First-principles data

| Compound | Symmetry | Theory | Hole eff. mass (directional harmonic avg.) [mₑ] |
|---|---|---|---|
| MgSe$_{3}$Te$_{3}$Zn$_{5}$ | P3m1, trigonal | WC | 0.314 |
| Au$_{3}$SSe$_{3}$Ta | R3m, rhombohedral | revPBE | 0.481 |